gaseous S(NH2)2, name: diamidosulfur by CCSD(T)//ωB97X-D3(BJ) (remark: not checked against measurements) → vertical IP 9.20 eV, adiabatic ionization energy 8.14 eV
gaseous Co(CO)2(NO)(NH3), name: amminedicarbonyl(nitrosyl)cobalt by PBE0-D3(BJ)//ωB97X-D3(BJ) (remark: not checked against measurements) → vertical IP 7.34 eV, adiabatic ionization energy 6.87 eV
gaseous AlF, name: aluminium monofluoride by CCSD(T)//ωB97X-D3(BJ) → vertical IP 9.73 eV, adiabatic ionization energy 9.66 eV
gaseous InMe2(SMe), name: (methanethiolato)dimethylindium by CCSD(T)//ωB97X-D3(BJ) (remark: not checked against measurements) → vertical IP 8.62 eV, adiabatic ionization energy 8.10 eV, adiabatic electron affinity (AEA) 0.59 eV, first VDE of the corresponding monoanion 1.40 eV
gaseous RuI(CO)4, name: tetracarbonyliodoruthenium by PBE0-D3(BJ)//ωB97X-D3(BJ) (remark: not checked against measurements) → vertical IP 7.73 eV, adiabatic ionization energy 7.53 eV, adiabatic electron affinity (AEA) 2.80 eV
gaseous HfCl2(NEtMe), name: dichloro(ethylmethylamido)hafnium by PBE0-D3(BJ)//ωB97X-D3(BJ) (remark: not checked against measurements) → vertical IP 6.95 eV, adiabatic ionization energy (rearranged cation) 6.39 eV, vertical electron affinity (VEA) 0.66 eV, adiabatic electron affinity (AEA) 0.71 eV, first VDE of the corresponding monoanion 0.91 eV
gaseous SiEt2Cl, name: chlorodiethylsilicon by r2SCAN-D4//ωB97X-D3(BJ) (remark: not checked against measurements) → vertical IP 7.66 eV, adiabatic ionization energy 6.61 eV, vertical electron affinity (VEA) 0.63 eV, first VDE of the corresponding monoanion 2.03 eV
gaseous SiFClBr2, name: dibromochlorofluorosilane by PBE0-D3(BJ)//ωB97X-D3(BJ) → vertical IP 10.81 eV, adiabatic ionization energy 10.50 eV
gaseous Fe(allyl), name: (allyl)iron by CCSD(T)//ωB97X-D3(BJ) (remark: not checked against measurements; a ground state's spin is unsure) → vertical IP 6.86 eV, adiabatic ionization energy 6.62 eV, vertical electron affinity (VEA) 0.82 eV, adiabatic electron affinity (AEA) 0.89 eV
gaseous SiBr(OMe)2, name: bromodimethoxosilicon by PBE0-D3(BJ)//ωB97X-D3(BJ) (remark: not checked against measurements) → vertical IP 8.10 eV, adiabatic ionization energy 6.73 eV, vertical electron affinity (VEA) 1.02 eV, adiabatic electron affinity (AEA) 2.06 eV, first VDE of the corresponding monoanion 2.97 eV
gaseous Si(NEtMe)(OMe)2, name: (ethylmethylamido)dimethoxosilicon by B2GP-PLYP-D3(BJ)//ωB97X-D3(BJ) (remark: not checked against measurements) → vertical IP 7.00 eV, adiabatic ionization energy 5.47 eV, vertical electron affinity (VEA) 0.32 eV, adiabatic electron affinity (AEA) 1.18 eV, first VDE of the corresponding monoanion 2.03 eV
gaseous RhCp(C2H4), name: (cyclopentadienyl)(ethylene)rhodium by PBE0-D3(BJ)//ωB97X-D3(BJ) (remark: not checked against measurements) → vertical IP 6.87 eV, adiabatic ionization energy 6.57 eV, vertical electron affinity (VEA) 0.59 eV, adiabatic electron affinity (AEA) 1.00 eV, first VDE of the corresponding monoanion 1.39 eV